Computed values

Si(100)-(2×1), with one H on each dimer atom, reaction Si-H* + Hf(OMe)4 → Si-Hf(OMe)3* + MeOH (ligand exchange on a hydrogen-ended surface), 1.18 nm² cell by ωB97M-V//r2SCAN+rVV10 (remark: not checked against measurements) -> activation energy with respect to the adsorbed reactant 1.36 eV, energy of the transition state above the separated reactants 0.78 eV, reverse barrier from the adsorbed products 0.88 eV, overall energy barrier including desorption (largest rise from any state to a later one) 1.36 eV
amorphous SiO2 with 4.1 OH per nm², reaction O-H* + O-Si(SiCl3)Cl2* → (O)2Si(SiCl3)Cl* + HCl (later ligand exchange; following O-H* + Si2Cl6 → O-Si(SiCl3)Cl2* + HCl; the grafted Si is bonded to one O of the surface; SiCl3 = trichlorosilyl), 1.45 nm² cell by r2SCAN+rVV10 (remark: this method missed its lab check on barriers; may be largely strain; one patch of a glass that a learned potential made) -> barrier height 1.64 eV, reverse barrier from the adsorbed products 0.89 eV